Sn on B's site beside O on N's site in free-standing monolayer h-BN was studied in dielectric-dependent range-separated hybrid r2SCAN (remark: the conduction band edge is a weakly bound state; such values missed their lab check), where its (+/0) charge transition level below the CBM equals 7.01 eV and its (0/−) charge transition level below the CBM equals 1.35 eV.

Sb/1T-SnS$_2$ monolayer (single adatom) (unreacted with the surface) was studied in PBEsol (remark: the same calculation in r2SCAN+rVV10 missed its lab check), where its binding energy relative to the free atom (positive = bound) equals 1.55 eV.

the reaction TiCpCl3* + H* → TiCl3* + CpH* on Al-terminated Al3Ti(110) precovered with 17.1 H per nm² (1.4 nm² cell) was studied in optB88-vdW//rev-vdW-DF2 (remark: the same calculation in rev-vdW-DF2 missed its lab check on clean surfaces' barriers; the layer rearranges into a higher form than its reference, and a lower one may exist; the barrier may be too high, as the path starts above the reactants' lowest state; the search may have missed a lower arrangement of the layer; a lower path, on which other bonds change too, may exist; the path may rise further; only an estimate, as no saddle converged), where its E$_{act}$ vs. separately adsorbed reactants equals 3.44 eV.

A Ga atom (bonded to 5 O at 1.85 to 2.02 Å) in amorphous multicomponent oxide with In, Ga and Zn cations in a mole ratio of 2:3:1 (defect-free, quenched sample 8) was studied in LAK on r2SCAN geometries (remark: such values missed their lab check; a learned potential made the glass), where its NQCC C_Q for Ga-71 equals -13.8 MHz.

The (310) surface plane of cubic carbon (C) (space group Fd$\bar{3}$m, cubic) (18.0 Å slab, relaxed in the 1×1 cell, a cut that shares one atomic plane's atoms between the two sides, for the C atom 0.33 Å below the outermost atom) was studied in r²SCAN, where its out-of-plane displacement Δz from the bulk site (positive outward) equals -0.12 Å, its in-plane displacement from the bulk position equals 0.11 Å, its Bader charge equals -0.08 e and its minimum C-C distance equals 1.41 Å.

the elementary step Ni(CH$_2$CHCH$_2$)$_2$* → Ni(CH$_2$CHCH$_2$)* + CH$_2$CHCH$_2$* on NiAl(110) (Al/Ni termination) precovered with 5.3 C$_2$H$_5$ per nm² (0.94 nm² cell) was studied in optB88-vdW//rev-vdW-DF2 (remark: the same calculation in rev-vdW-DF2 missed its lab check on clean surfaces' barriers; the layer has a lower arrangement that the search missed; the layer rearranges into a higher form than its reference, and a lower one may exist; it binds differently on the clean surface), where its ΔΔE_TS (covered − clean, each vs. gas phase) equals 2.07 eV.

Within r²SCAN, a Ga atom (bonded to 4 O; 3.07 Å from the defect) at an O vacancy holding two H (charge 0; as two H on metals; the missing O was bonded to 2 In, 1 Ga and 1 Zn; nearest metals In at 2.0 Å, In at 2.2 Å, Ga at 2.3 Å, Zn at 2.8 Å and Ga at 3.3 Å) in amorphous multicomponent oxide with In, Ga and Zn cations in a mole ratio of 3:1:2 (remark: such values missed their lab check; a learned potential made the glass; includes a lasting rearrangement of the glass) is found to have a NQCC C_Q for Ga-71 of 22.4 MHz and a η$_Q$ of 0.14.

Within HSE06 on r2SCAN geometries, crystalline InGaZnO$_4$ (R3m) at a substitutional Pb doping level of 1.4×10²¹/cm³ (In-site fraction 11.1%) (crystal with Ga and Zn in separate layers, periodic array of neutral dopants, at the undoped r2SCAN lattice, no spin-orbit coupling) (remark: not checked against measurements) is found to have a M$_{tot}$ per dopant of 1 μ_B, a Pb local moment of 0.34 μ_B and a magnetic moment on the nearest neighbors of Pb of 0.60 μ_B.

Within r2SCAN+rVV10 with spin–orbit coupling, the F adatom on the Se side of free-standing monolayer Janus 2H-WSSe (remark: such values missed their lab check) is found to have a (+/0) charge transition level above the VBM of -0.43 eV, a (+/0) charge transition level below the CBM of 2.01 eV, a (+1/0) charge transition level relative to the vacuum level of -5.86 eV, a (0/−) charge transition level above the VBM of 0.32 eV, a (0/−) charge transition level below the CBM of 1.26 eV and a (0/-1) charge transition level relative to the vacuum level of -5.10 eV.

Within PBEsol on HSE06 geometries, a gallium–lanthanum defect pair (Ga$_{\mathrm{Hf}}$–La$_{\mathrm{Hf}}$) in ordered Hf$_{0.5}$Zr$_{0.5}$O$_2$ (space group Pc, monoclinic) (polar orthorhombic phase, Hf and Zr in alternate (001) planes, charge -1, spin 1/2, about C1 symmetry, nucleus: Zr with 7 O at 2.05 to 2.32 Å, 2.15 Å from the atom with the most spin) (remark: this charge is never the stable one) is found to have a quadrupolar coupling constant of ⁹¹Zr of 25.9 MHz and an integrated spin magnetization in the atom's Voronoi volume of 0.008 electrons.

Within r²SCAN, an O atom (bonded to 1 Ga and 2 Zn; 3.07 Å from the defect) at interstitial H (charge +1; as a hydroxyl; nearest metals Ga at 2.3 Å, Zn at 2.3 Å, Ga at 2.6 Å, Ga at 2.7 Å and Ga at 2.8 Å) in amorphous gallium-zinc oxide (5:1 Ga:Zn) (remark: such values missed their lab check; a learned potential made the glass; includes a lasting rearrangement of the glass) is found to have a NQCC C_Q for ¹⁷O of 5.55 MHz and a η$_Q$ of 0.53.

Within PBEsol on r2SCAN geometries, amorphous Ni$_{50}$Ta$_{50}$ with one Ni atom replaced by Sn (mean over sites) (remark: the same calculation in r2SCAN missed its lab check; a learned potential made the glass; only 1 site gave a value; sites were chosen for an easy hop of the host's atom) is found to have an activation energy of the vacancy hop relative to that of Ni itself (difference in barriers minus vacancy binding) of 0.51 eV.

Within PBEsol ΔSCF on r2SCAN+rVV10 geometries, a surface O atom (bonded to 3 Cu, and to Al of the adsorbate; 0.4 Å below the adsorbate-free surface's top heavy atom) beside reacted AlEt3 (split into C4H10Al (on Cu and O) and C2H5O (with O from the slab, with no bond to the surface)) on clean Cu$_2$O(111) (coverage 0.81 per nm²) (remark: its lab check passed, but had no case like this; another termination may be more stable; the surface is metastable, as it has a lower form; other products may be lower) is found to have an O 1s BE (vs. E$_{vac}$ of the adsorbate-free surface, one-point calibration to experiment) of 536.34 eV and a XPS chemical shift of O 1s from the substrate component of 0.33 eV.

Within r2SCAN ΔSCF on r2SCAN+rVV10 geometries, a C atom (in C4H15HfN4; bonded to 3 H and N; one of 4 alike) of the adsorbed product of the step N-Hf(NMe2)3* + N2H4 → N-Hf(NMe2)2(NHNH2)* + HNMe2 (earlier: Hf(NMe2)4 binds at N-H and loses NMe2 as HNMe2) on β-Si$_3$N$_4$(0001) (6.0 NH$_2$/nm², 6.0 NH/nm²) (coverage 0.67 per nm²) (remark: not checked against measurements; the product may have lower forms) is found to have a core-level C 1s binding-energy shift relative to C bonded to 3 H and N in gaseous Hf(NMe2)4, a mean over 8 such atoms of -1.69 eV, an initial state contribution to the C 1s XPS shift relative to C bonded to 3 H and N in Hf(NMe2)4 vapour, mean of 8 such atoms of -0.78 eV and a final-state part of the C 1s binding-energy shift vs. the mean of 8 C atoms bonded to 3 H and N in gas-phase Hf(NMe2)4 of -0.91 eV.

the reaction Ir(EtCp)(cod)* → Ir(cyclo[CCH2CH2CHCHCH2CH2CH])(EtCp)* + H* on Ir(211) precovered with 7.7 NH per nm² (1.82 nm² cell, cod: 1,5-cyclooctadiene) was studied in harmonic transition-state theory on optB88-vdW//rev-vdW-DF2 (remark: the same calculation in rev-vdW-DF2 missed its lab check on clean surfaces' barriers; an adsorbed state may be short-lived; may be too fast, as any rise to the separated fragments isn't counted), where its log10(k$_f$/s⁻¹) at 200 °C equals 3.5, its log10(k$_f$/s⁻¹) at 300 °C equals 5.1 and its log10(k$_f$/s⁻¹) at 400 °C equals 6.3.

Within DD-RSH-CAM, substitutional iron on the cadmium site (Fe$_{\mathrm{Cd}}$) in cubic ordered Mg$_{0.75}$Cd$_{0.25}$Te (space group P$\bar{4}$3m, cubic) (an ordered alloy) (remark: this method missed its lab check on levels) is found to have a zero-phonon transition energy for electron capture by the q = +1 defect of 3.12 eV, a reorganization energy for electron capture by the q = +1 defect of 0.28 eV, an average phonon energy ⟨ħω⟩ for electron trapping at a defect of charge +1 of 28 meV, a Huang–Rhys factor (lower bound) for electron capture in the +1 charge state of 10.1, a classical electron capture barrier ΔE$_b$ (initial charge +1) of 7.12 eV and a photoluminescence peak energy for radiative recombination of a conduction-band electron with the defect in charge state +1 of 2.84 eV.

An ordered monolayer of the carboxylic acid C8H8O2 (R-COOH → RCOO* + ½ H2, R = benzyl) on pristine (111) facet of Cu was studied in BEEF-vdW on rev-vdW-DF2 geometries (remark: not checked against measurements; a small difference, which magnifies errors), where its reaction energy per additional molecule as coverage goes from 3.64 to 4.55 nm⁻² (negative if favourable) equals -0.8 eV and its reaction energy per additional molecule as coverage goes from 4.55 to 5.21 nm⁻² (negative if favourable) equals 4.0 eV.

the formation of the CO⁺/Fe(CO)$_2$(PF$_3$)⁻ ion pair in electron collisions with free Fe(CO)$_3$(PF$_3$) molecules was studied in PBE0-D3(BJ)//ωB97X-D3(BJ) (remark: not checked against measurements; the double hybrid and the other functionals disagree; a ground state's spin is unsure), where its 0 K thermochemical limit for the reaction equals 13.78 eV.

Within PBEsol on HSE06 geometries, a magnesium–potassium defect pair (Mg$_{\mathrm{Si}}$–K$_{\mathrm{i}}$) in alpha-quartz silica (space group P3$_2$21, trigonal) (charge 0, spin 1/2, about C1 symmetry, nucleus: Mg with 4 O at 1.82 to 2.03 Å, part of the defect, 1.88 Å from the atom with the most spin) (remark: HSE06, which gave the structure, may spread the hole too far) is found to have a ²⁵Mg nuclear quadrupole coupling constant of 20.5 MHz and an integrated spin magnetization in the atom's Voronoi volume of -0.005 electrons.

Within r²SCAN, a silicon–tungsten defect pair (Si$_{\mathrm{Hf}}$–W$_{\mathrm{Hf}}$) in baddeleyite-type hafnium oxide (net spin 1 μB at charge -1 and 2 μB at charge -2, in a metastable form at charge -1) (remark: may be a broken-symmetry spin state; the host also self-traps holes; such energies were too low in their lab check) is found to have a photon energy of vertical emission on hole capture at charge -2, if radiative of 2.85 eV.

Within RPBE//rev-vdW-DF2, the reaction Ru(Me-amd)2(CO)2* → Ru(CH3NC(CH3)NCH2)(Me-amd)(CO)2* + H* on Ru(0001) precovered with 5.7 NH per nm² (1.59 nm² cell, Me-amd: N,N'-dimethylacetamidinate) is found to have a transition-state energy relative to the gas-phase reactant of 1.47 eV.

the SnS-type monolayer SiGeSe$_2$ with Si and Se in the upper half and Ge and Se in the lower half (relaxed from a polar start) was studied in r²SCAN (remark: not checked against measurements; another form is lower than the polar one), where its length of the armchair lattice vector equals 4.865 Å, its lattice constant along the zigzag direction equals 3.635 Å, its thickness between the outermost atomic planes equals 2.59 Å, its polar shift of the metal sublattice along the armchair direction equals 0.735 Å and its ΔV (vacuum above minus vacuum below) equals -0.516 V.

wz-AlN:Be,Zr with 16.7% Be and 16.7% Zr as percentages of all cation sites (stress-free, one quasi-random Al32Be8Zr8N48 cell, lowest unconstrained path found for polarization reversal in 48 formula units) was studied in PBEsol (remark: not checked against measurements), where its energy barrier to polarisation reversal, ΔE$_b$ equals 39.7 meV per formula unit.

An O atom (bonded to 3 Ga; to 2 Ga and 1 Zn without the defect; 3.62 Å from the defect) at an O vacancy (charge +2; the missing O was bonded to 2 Ga and 1 Zn; nearest metals Zn at 1.7 Å, Ga at 2.2 Å, Ga at 2.6 Å, Ga at 3.1 Å and Zn at 3.1 Å) in amorphous Ga-Zn oxide (Ga:Zn = 2:1) was studied in LAK on r2SCAN geometries (remark: such values missed their lab check; a learned potential made the glass; includes a lasting rearrangement of the glass), where its NQCC C_Q for ¹⁷O equals 5.29 MHz.